Simulation summary

According to r²SCAN+rVV10, Cl<sub>7</sub>Dy<sub>2</sub>K (P2<sub>1</sub>/c) has a highest phonon frequency of 281 cm-1, a highest longitudinal phonon frequency at gamma of 281 cm-1, a mean phonon frequency of 153 cm-1, a Debye temperature of the mean phonon frequency of 294 K, a widest phonon gap of 0 cm-1 and a zero point energy of 28.5 meV/atom.
At the r²SCAN + SOC level, p-type conduction in CN<sub>4</sub>Si<sub>2</sub> (Aea2) shows a highest power factor over relaxation time (300 K) of 16 ×10¹⁰ W/(m K² s), a highest power factor over relaxation time (600 K) of 27 ×10¹⁰ W/(m K² s) and a highest power factor over relaxation time (900 K) of 31 ×10¹⁰ W/(m K² s).
According to r²SCAN + SOC, 2H-S<sub>2</sub>W (P6<sub>3</sub>/mmc) (remark: The undoped crystal's own electrons and holes change the coefficient by 10 μV/K or more up to 10¹⁸ per cm³ at 900 K, and the second set's often at heavier doping and lower temperature too. Those values hang on the gap, and on giving electrons and holes the same relaxation time. r2SCAN usually makes a gap too narrow. HSE06 gives these bands a gap of 1.51 eV) has a undoped conductivity over relaxation time (600 K) of 0.00019 ×10¹⁸ per Ω m s and a undoped conductivity over relaxation time (900 K) of 0.012 ×10¹⁸ per Ω m s.
According to PBEsol on HSE06 bands + SOC, p-type conduction in cristobalite-like GeSe<sub>2</sub> (I-42d) has a conductivity mass at 300 K (a) of 0.90 m_e and a conductivity mass at 300 K (c) of 0.44 m_e.
According to r²SCAN, CdCu<sub>2</sub>S<sub>2</sub>SiTe<sub>2</sub> (C2) (remark: signs depend on the cell's orientation) has a piezoelectric stress coefficient (e34) of -0.09 C/m² and a piezoelectric stress coefficient (e36) of -0.10 C/m².
At the r²SCAN level, Al<sub>2</sub>GaSb<sub>3</sub> (Cc) shows a powder d of 91.6 pm/V, a largest d with pump and harmonic polarised alike of 128 pm/V and a Miller ratio of 0.080 pm/V.
According to r²SCAN+rVV10, PbTe<sub>2</sub> (Pa-3) has a theoretical band gap of 0.35 eV.
According to r²SCAN, tetragonal AgGaS<sub>2</sub> has a Frohlich mass (hole) of 0.83 m_e and a Frohlich mass (electron) of 0.18 m_e.
According to r²SCAN, YBO3 (Cmcm) (at 300 K) has a frequency below which heat is carried (50%) of 78 cm-1 and a frequency below which heat is carried (90%) of 187 cm-1.
According to r²SCAN, AsHfS (Immm) has a resistivity at 300 K (a) of 42 μΩ cm, a resistivity at 300 K (b) of 240 μΩ cm and a resistivity at 300 K (c) of 500 μΩ cm.
According to r²SCAN + SOC, conduction-band electrons in wurtzite CdS has a highest power factor over relaxation time (300 K) of 1.6 ×10¹⁰ W/(m K² s), a highest power factor over relaxation time (600 K) of 4.4 ×10¹⁰ W/(m K² s) and a highest power factor over relaxation time (900 K) of 8.0 ×10¹⁰ W/(m K² s).
At the r²SCAN+rVV10 level, Zr2TiSe6 (C2/m) shows a nearest neighbours (Ti–Se) of 2.57 Å and a nearest neighbours (Zr–Se) of 2.66 Å.